Computed values

Within GFN1-xTB (tight binding), rhombohedral Pb4SnSe2Te3 [R3m] is found to have a single-crystal elastic constant C44 of 113.4 GPa, a νH of 0.280, a longitudinal wave velocity of the polycrystalline aggregate of 4.296 km s⁻¹, a transverse acoustic velocity vT in polycrystalline form of 2.374 km s⁻¹ and a Debye temperature ΘD from the average sound velocity of 261.0 K. monoclinic Sn3Pb3S2Te4 [Pm] was studied in DFT-HSE06, where its lattice parameter a equals 7.671 angstrom, its lattice parameter b equals 4.413 angstrom, its c-axis length equals 11.05 angstrom, its mass density equals 6.888 g/cc, its mean nearest-neighbour (NN) spacing equals 2.908 angstrom and its conventional unit cell angle β equals 90.38 deg. monoclinic Pb3SnSeSTe2 [Pm] (Pm order with 40% unlike pairs) was studied in DFT-HSE06, where its theoretical band gap equals 0.86 eV. orthorhombic CaLaAuSSe2 [Cmcm] (at 4 GPa) was studied in DFT-PBEsol (remark: doubtful), where its electron effective mass equals 0.24 m_e. Within DFT-r2SCAN, tetragonal Mo2Co5NiAl4 [I4/mmm] is found to have a compression modulus of 220 GPa. cubic Zr2MnS4 [Fd-3m] (spins alternating (001) planes) was studied in DFT-r2SCAN, where its near-Fermi-level density of states (DOS, window half-width ≈ 0.4 eV) equals 0.470 states/eV per atom and its max. atomic spin moment ms equals 3.969 Bohr magnetons. Na3K3Zn2NiO6 [P31m] was studied in PET-OMat-S (machine-learned potential), where its V/N equals 22.1 A^3/atom. monoclinic HfAl2F8 [C2/m] (-2% biaxial strain in the (010) plane) was studied in DFT-HSE06, where its longest Hf–X distance (X = first-shell neighbor) equals 1.997 angstrom and its out-of-plane strain normal to (010) equals 0.642 %.